{"compound": "Pt3Cu", "space_group": "P4/mmm, No. 123", "method": "WC+SOC", "density of electronic states g(E) within roughly 0.2 eV on either side of the Fermi level [states/eV per atom]": 1.293, "mean Fermi speed [10⁵ m/s]": 3.142}
{"compound": "InGa2N2As", "space_group": "P3m1, No. 156", "system": "+2.4% equibiaxial strain in (10-10)", "method": "DFT-HSE06", "density of electronic states g(E) within roughly 0.2 eV on either side of the Fermi level [states/eV per atom]": 0.062, "strain energy [meV/atom]": 11.30, "mean biaxial stress (tension positive) [GPa]": 4.838}
{"compound": "CrFePt2", "space_group": "I-4m2", "method": "TM", "density of electronic states g(E) within roughly 0.2 eV on either side of the Fermi level [states/eV per atom]": 0.795, "mean Fermi speed [10⁵ m/s]": 2.891, "spin polarisation of the electronic states near the Fermi level [%]": -62.86, "highest spin moment of any atom [μ_B]": 2.876}
{"compound": "Pt5Ag", "space_group": "P4/mmm, No. 123", "method": "DFT-PBEsol", "density of electronic states g(E) within roughly 0.2 eV on either side of the Fermi level [states/eV per atom]": 1.422}